NiPt$_2$Ti (space group P4/mmm, tetragonal) by HSE06 → lowest zone-center optical phonon frequency (negative if imaginary) 96.27 1/cm
S$_3$Se$_2$TeZn$_6$ (space group P1, triclinic) by r²SCAN → m$_h$* (harmonic average over directions) 0.362 m_e, Voigt–Reuss–Hill shear modulus 31.69 GPa, E$_{Hill}$ 82.23 GPa, highest Γ-point phonon frequency of the simulation cell 313.2 1/cm, mixing enthalpy with respect to Cc Zn$_3$SeTe$_2$ and Cc Zn$_3$SeS$_2$ 20.71 meV atom⁻¹, Poisson's ratio (Hill) 0.297
Mn$_3$N (space group P$\bar{6}$m2, hexagonal) by r²SCAN → formation energy per atom 0.02 eV/atom [expt.: Mn3N (phase not stated): formation enthalpy = -31.2 kcal/mol (298 K)]
ZnTe (space group P3m1) by RS-DDH → calculated electronic band gap 2.07 eV [expt.: ZnTe (phase not stated): band gap = 2.26 eV (300 K, direct; zincblende and wurtzite not distinguished)]
HgI$_3$Na (space group C2/m, monoclinic) by LDA (remark: doubtful: it includes the strain energy of another functional's geometry) → formation energy per atom -0.96 eV/atom
AgAu$_2$In$_2$Ni (space group C2, monoclinic), (010) biaxial strain, ε = +1% by PBEsol (remark: without LO-TO splitting) → highest Γ-point phonon frequency 227 1/cm
CHfSbTa (space group P6$_3$mc, hexagonal) by PBEsol → elastic stiffness constant C$_{33}$ 303.7 GPa, elastic stiffness constant C$_{44}$ 135.6 GPa, Poisson's ratio (Hill) 0.268, v$_L$ (polycrystal) 4.900 km s⁻¹, v$_t$ (polycrystal) 2.758 km s⁻¹, Θ$_D$ (elastic) 361.4 K
CaMgPSbSr (space group Cmc2$_1$, orthorhombic), same cell size and shape as SrCaMgAsSb by PBEsol → calculated electronic band gap 0.87 eV